Computed values

At the PBEsol+SOC level, FeSi (P21/c) (+1.6% uniaxial strain along [100]) shows a density of states within about 0.2 eV of the Fermi level of 0.868 states/eV per atom, a largest spin moment on one atom of 0.868 μB and a largest orbital moment on one atom, in size of 0.026 μB.
According to PBEsol, monoclinic FrAgCu2S2 (C2/m) has a formation energy of -0.46 eV/atom.
According to RPA@r²SCAN, orthorhombic B4PAsSb2 (Amm2) has a formation energy of 0.06 eV/atom.
At the HSEsol level, C40 TiSi2 (P6222) shows a density of states within about 0.2 eV of the Fermi level of 0.302 states/eV per atom.
According to PBEsol, V3Hf4Ga (Pmmm) has a density of 11.10 g/cm³, a mean distance to the nearest neighbour of 2.809 Å, a lattice constant a of 3.363 Å, a lattice constant b of 4.580 Å, a lattice constant c of 9.095 Å and a mean distance from the Hf site to its first shell of neighbours of 2.989 Å.
According to SCAN+rVV10, monoclinic B6As5Sb (Cm) (under biaxial strain of +2% in the (001) plane) has a hole mass (harmonic mean over directions) of 0.228 m_e.
According to r2SCAN, α2-Ti3Al (under biaxial strain of +1% in the (11-20) plane) has a lattice constant a of 5.779 Å, a lattice constant c of 4.677 Å, a density of 4.226 g/cm³, a mean distance to the nearest neighbour of 2.813 Å, a shortest distance from Ti to its first shell of neighbours of 2.801 Å and a longest distance from Ti to its first shell of neighbours of 2.968 Å. As measured, unstrained Ti3Al (DO19, P63/mmc) has a = 5.77, c = 4.64 Å. As measured, unstrained Ti3Al (P63/mmc) has a density of 4.2 g/cm³.
According to r2SCAN, tetragonal WIn2OF5 (I4mm) (at 3 gigapascals) has a volume of 16.3 Å³/atom.
According to SevenNet-0 (machine-learned potential), orthorhombic Mo4Ni (Fmmm) has a volume of 15.0 Å³/atom.
According to MACE-MPA-0 (machine-learned potential), SnPd3Te6 (R3m) (remark: without LO-TO splitting) has a highest zone-center phonon frequency of 153 cm-1.
According to HSE06, tetragonal YPt2Ge2 (P4/nmm) has a density of states within about 0.2 eV of the Fermi level of 0.453 states/eV per atom.
According to AM05, PtAs (P63/mmc) has a bulk modulus of 162 GPa.
According to TM, tetragonal WCo3Al2 (P4/mmm) has a density of states within about 0.2 eV of the Fermi level of 0.435 states/eV per atom.
At the r²SCAN+rVV10 level, triclinic C10H14O4Pt (P-1) (remark: doubtful) shows a hole mass (harmonic mean over directions) of 2.190 m_e.
According to r2SCAN, tetragonal CaWMnP2 (I-4m2) (-1% uniaxial strain parallel to [100]) has a density of states within about 0.2 eV of the Fermi level of 0.531 states/eV per atom, a spin polarisation near the Fermi level of 4.41 % and a largest spin moment on one atom of 3.191 μB.
At the r2SCAN level, trigonal BaVSbO6 (P312) shows a mean electron effective mass of 1.08 m_e.